First-principles data

formula, theory, remark, thermochemical threshold energy at 0 K [eV]
the gas-phase dissociative electron attachment e⁻ + GeCl3(NEtMe) → GeCl3⁻ + NEtMe, PBE0-D3(BJ)//ωB97X-D3(BJ), not checked against measurements, -0.85
gas-phase electron-impact dissociative ionization e + RuHF → RuF⁺ + H + 2e, B2GP-PLYP-D3(BJ)//ωB97X-D3(BJ), not checked against measurements; a ground state's spin is unsure, 10.84
gas-phase electron-impact dissociative ionization e + CHClBr → CClBr⁺ + H + 2e, PBE0-D3(BJ)//ωB97X-D3(BJ), not checked against measurements, 12.59
gas-phase electron-impact dissociative ionization e + GeF3Br → GeF3⁺ + Br + 2e, PBE0-D3(BJ)//ωB97X-D3(BJ), not checked against measurements, 13.51